Computed values

r2SCAN+rVV10 run on TiVMoCo [No. 216], neutral missing titanium atom (Va(Ti)), 32-site supercell, all Δμ = 0 relative to the elemental phases finished: E_form = 3.66 eV
r2SCAN run on LaRhPtAl2 (100) [No. 129], thickness t = 6.5 Å finished: surface formation energy = 1.49 J m⁻²
r2SCAN+D3(BJ) run on bromine monochloride [No. 63], neutral antisite bromine on the chlorine sublattice (Br(Cl)), 32 atoms per supercell finished: average outward displacement of the defect's nearest neighbors = 0.032 angstrom, maximum atomic displacement in the host lattice = 0.088 angstrom
vdW-DF2 run on W4Te7S [Pm] finished: mean density of states in a window of roughly ±0.4 eV centred on E_F = 0.275 states/eV per atom
r2SCAN+D3(BJ)-ATM+SOC run on GaAl4As3Sb2 (100) [No. 119], thickness t = 6.2 Å (remark: doubtful: it includes the strain energy of another functional's geometry) finished: surface formation energy = 0.86 J m⁻²
vdW-DF2 run on Hf2ZrAgN [No. 123], neutral antisite hafnium on the zirconium sublattice (Hf(Zr)), 30 atoms per supercell finished: mean density of states in a window of roughly ±0.4 eV centred on E_F = 0.583 states/eV per atom
rVV10 run on TaWS3Te [No. 8], nanosheet, 1L (remark: doubtful) finished: WF = 5.71 eV
r2SCAN+SOC run on beta-W-type Nb3In, iridium atom occupying an indium lattice site (Ir(In)), substituted fraction x = 1/8 (remark: doubtful) finished: substitutional energy = -1.76 eV
PBEsol run on Ti4NbMo3Fe4 [No. 10] finished: calculated energy band gap = 0.00 eV
PBEsol run on Sc2Hf2Co3 [No. 166], niobium atom occupying a scandium lattice site (Nb(Sc)), substituted fraction x = 1/8 finished: substitutional energy = 0.78 eV
MACE-MPA-0 (machine-learned potential) run on RuPt [P4/nmm] finished: mean atomic volume = 14.8 A^3/atom
LDA run on Ba3SnO [Imma], neutral Ba vacancy (12-fold site), 30-atom cell, from the pure elements (remark: doubtful: it includes the strain energy of another functional's geometry) finished: E_form = 2.11 eV
LDA run on PtCoGe [No. 156] finished: net spin moment = 0.00 μB/atom
LDA run on TaPtSe3Te [No. 8] finished: mean density of states in a window of roughly ±0.2 eV centred on E_F = 0.558 states/eV per atom
LDA run on ZrCuGa (100) [No. 62], thickness t = 12.9 Å finished: mean density of states in a window of roughly ±0.2 eV centred on E_F = 0.859 states/eV per atom
BEEF-vdW run on AgZnIn [P3m1] finished: mean atomic volume = 20.8 A^3/atom